DFT results

gaseous V(NtBu)H3⁻, doublet, anion of: (tert-butylimido)trihydridovanadium by ωB97X-D3(BJ) → largest angle subtended at V by H and N 115 deg